{"compound": "rhombohedral InGaTe2", "space_group": "#166", "system": "neutral interstitial In, cell size N_atoms = 28", "method": "PW91", "DOS within ~0.4 eV of EF [states/eV per atom]": 0.425}
{"compound": "rhombohedral HfZrC2", "space_group": "#166", "method": "DFT-LDA", "DOS within ~0.4 eV of EF [states/eV per atom]": 0.142}